PdPtS4 in Fdd2 | LDA (remark: doubtful: it includes the strain energy of another functional's geometry) | energy relative to the composition-weighted average of PtS₂ and PdS₂ in their Pnnm forms 19.32 meV per atom